Computed values

We ran PET-OMat-S (machine-learned potential) on CrPt4PdP (space group P4/mmm) and found that its volume is 15.3 Å³/atom.
We ran rev-vdW-DF2 on TaNbMoS6 (space group Cm) (remark: doubtful) and found that its N(E) within ~0.2 eV of E_F is 0.337 states/eV per atom.